{"compound": "Pt₅Nb", "space_group": "P2/m", "method": "DFT (LDA)", "density of electronic states g(E) within roughly 0.4 eV on either side of the Fermi level [states/eV per atom]": 0.793}
{"compound": "PtCu₃Mo₄", "space_group": "Cmm2", "system": "in the Mo₄Ir₃Pt lattice", "method": "DFT (LDA)", "calculated E_gap [eV]": 0.0}
{"compound": "chalcopyrite magnesium silicon arsenide", "space_group": "I4̄2d", "system": "(001) biaxial strain, ε = +1.5%", "method": "hybrid DFT (HSE06)", "perpendicular strain ε_⊥ along the (001) normal [%]": -2.171}
{"compound": "PbFeMn₂", "space_group": "F4̄3m", "method": "DFT-PBEsol", "remark": "not the ground state", "formation enthalpy [eV atom⁻¹]": 0.5}
{"compound": "WMoNaK₃O₈", "space_group": "P3m1", "system": "uniaxial strain ∥ [112̄0]: +0.5%", "method": "r2SCAN+D3(BJ)-ATM", "energy relative to the unstrained structure [meV per atom]": 0.061, "longitudinal stress in uniaxial tension (+) or compression (−) [GPa]": 0.247}
{"compound": "Cd₂MgAsClI₂", "space_group": "Pm", "method": "DFT (LDA)", "remark": "doubtful", "orientationally averaged effective hole mass (harmonic average) [m0]": 0.305}
{"compound": "InPt₂Al", "space_group": "Cmcm", "system": "in the MgPt₂In lattice", "method": "DFT-PBEsol", "density of electronic states g(E) within roughly 0.2 eV on either side of the Fermi level [states/eV per atom]": 0.375}
{"compound": "In₄Sr₃", "space_group": "Immm", "method": "DFT-PBEsol", "remark": "doubtful: it relaxed to a cell whose proportions differ from the given one's by over 8%", "K_0 [GPa]": 31}
{"compound": "AgCs₅I₄", "space_group": "I4/mmm", "method": "r2SCAN+D4", "orientationally averaged effective hole mass (harmonic average) [m0]": 0.984}
{"compound": "Ga₄AsP₃", "space_group": "P4̄3m", "method": "DFT-PBEsol", "isotropic average of the lattice thermal conductivity tensor at 300 K [W/(m K)]": 42.90, "average κ_L at 300 K (isotopically pure) [W/(m K)]": 44.42}
{"compound": "CuNiMg", "space_group": "Imma", "method": "DFT (r2SCAN)", "cell parameter a [angstrom]": 4.818, "b-axis length [angstrom]": 4.890, "lattice constant c [angstrom]": 6.818, "ρ [g/cc]": 6.060, "mean nearest-neighbour distance [angstrom]": 2.548}
{"compound": "HfSe2Cl2", "space_group": "P-1", "method": "HSE06+D3(BJ)", "formation enthalpy [eV atom⁻¹]": -1.5}
{"compound": "RhB₂", "space_group": "Pmmn", "method": "hybrid DFT (HSE06)", "density of electronic states g(E) within roughly 0.2 eV on either side of the Fermi level [states/eV per atom]": 0.318}
{"compound": "NiAl2", "space_group": "Fm-3m", "method": "vdW-DF", "remark": "without LO-TO splitting", "highest phonon wavenumber at q = 0 (without LO–TO splitting) [cm-1]": 286}
{"compound": "Na₂Rb₄PAs", "space_group": "P6̄m2", "method": "DFT-PBEsol", "average volume per atom [Å^3/atom]": 34}
{"compound": "La2GaGe", "space_group": "Fm-3m", "method": "hybrid DFT (HSE06)", "calculated E_gap [eV]": 0.0}
{"compound": "RhTi₂", "space_group": "I4/mmm", "system": "ε_biax = +1% in the (100) plane, all other strains zero", "method": "PET-MAD-S 1.6 (machine-learned potential)", "lowest zone-centre optic mode frequency (negative when imaginary) [cm-1]": 176.6}
{"compound": "Mg₂CdSeTe₂", "space_group": "C222", "method": "DFT (r2SCAN)", "effective mass of electrons [m0]": 0.14}
{"compound": "SnSc₂ZnN₄", "space_group": "I4̄", "method": "mBJ", "effective mass of electrons [m0]": 0.68}
{"compound": "GeSi₅", "space_group": "C2/m", "method": "GFN1-xTB (tight binding)", "lowest zone-centre optic mode frequency (negative when imaginary) [cm-1]": 73.16}
{"compound": "Ir₅Mo", "space_group": "Cmmm", "system": "under 12 GPa pressure", "method": "HSE12s", "density of electronic states g(E) within roughly 0.2 eV on either side of the Fermi level [states/eV per atom]": 0.474}
{"compound": "ZnLi₇", "space_group": "Fm3̄m", "method": "hybrid DFT (HSE06)", "density of electronic states g(E) within roughly 0.2 eV on either side of the Fermi level [states/eV per atom]": 0.430}
{"compound": "AlV₃Nb₂", "space_group": "R3̄m", "system": "(112̄0) biaxial strain, ε = -1.2%", "method": "hybrid DFT (HSE06)", "remark": "without LO-TO splitting", "highest phonon wavenumber at q = 0 (without LO–TO splitting) [cm-1]": 469}
{"compound": "Cd₂MgS₂Se", "space_group": "I4̄m2", "method": "PBE0", "calculated E_gap [eV]": 3.0}